Calculated properties

Formula	Case	Functional	Result
reactant complex of the gas-phase ligand exchange Ni(EtCp)2 + Al(CH3)3 → Ni(EtCp)(CH3) + Al(EtCp)(CH3)2	S = 1	ωB97X-D3(BJ)	Al-C distance (bond that the reaction forms) 2.47 Å; Al-C Mayer bond order (bond that the reaction forms) 0.26
reactant complex of the gas-phase ligand exchange Rh(EtCp)(chd) + Al(CH3)3 → Rh(CH3)(chd) + Al(EtCp)(CH3)2	singlet; chd: 1,3-cyclohexadiene	ωB97X-D3(BJ)	Al-C distance (bond that the reaction forms) 2.98 Å; Al-C Mayer bond order (bond that the reaction forms) 0.13
encounter complex for gas-phase conversion of Co(CH2CHCH2)(CO)3 and Al(C2H5)3 into Co(C2H5)(CO)3 and Al(CH2CHCH2)(C2H5)2 by ligand exchange	spin singlet	ωB97X-D3(BJ)	Al-C distance (bond that the reaction forms) 3.12 Å; Al-C Mayer bond order (bond that the reaction forms) 0.04
pre-reactive complex for the protonolysis reaction Al(CH3)2Cl + PH3 → Al(CH3)(PH2)Cl + CH4 in the gas phase	spin singlet	ωB97X-D3(BJ)	Al-C distance (bond that the reaction breaks) 1.95 Å; Al-C Mayer bond order (bond that the reaction breaks) 1.07; H-P distance (bond that the reaction breaks) 1.41 Å; H-P Mayer bond order (bond that the reaction breaks) 0.96; Al-P distance (bond that the reaction forms) 2.52 Å; Al-P Mayer bond order (bond that the reaction forms) 0.46